Simulation summary

Ni2Mo3O8 in P63mc was studied in r²SCAN, where its heat of formation equals -1.82 eV per atom. ZnFeAl$_{2}$Te$_{6}$ in No. 3 was studied in r²SCAN+rVV10, where its heat of formation equals -0.37 eV per atom. Ba$_{2}$Sr$_{2}$BeO$_{5}$ in No. 12 was studied in r²SCAN, where its heat of formation equals -2.83 eV per atom. Within r²SCAN, Sr$_{4}$Sb$_{2}$O$_{9}$ in No. 14 is found to have a heat of formation of -2.51 eV per atom. Within r²SCAN, calcite-type aluminium orthoborate in No. 167 is found to have a heat of formation of -2.96 eV per atom. ThFeSi3 in I4mm was studied in r²SCAN, where its heat of formation equals -0.52 eV per atom. GaGeF$_{7}$ in No. 131 was studied in r²SCAN+rVV10, where its heat of formation equals -2.63 eV per atom. Within r²SCAN+rVV10, Ag$_{2}$CrV$_{3}$S$_{8}$ in No. 160 is found to have a heat of formation of -0.88 eV per atom. Te2S in Pm was studied in r²SCAN+rVV10, where its heat of formation equals 0.06 eV per atom. Sr5P2O2 in Pbam was studied in r²SCAN, where its heat of formation equals -2.01 eV per atom. Bi2ZrSnS6 in P21/m was studied in r²SCAN+rVV10, where its heat of formation equals -0.83 eV per atom. TaNb$_{2}$Se$_{5}$ in No. 9 was studied in r²SCAN+rVV10, where its heat of formation equals -0.99 eV per atom. Within r²SCAN, HoMn$_{2}$FeB$_{2}$ in No. 191 is found to have a heat of formation of -0.31 eV per atom. Within r²SCAN, SrCuC in P1 is found to have a heat of formation of -0.08 eV per atom. Within r²SCAN+rVV10, AgBi2GaO5 in P21/c is found to have a heat of formation of -1.31 eV per atom. Within r²SCAN+rVV10, TaCO$_{4}$ in No. 65 is found to have a heat of formation of -2.26 eV per atom.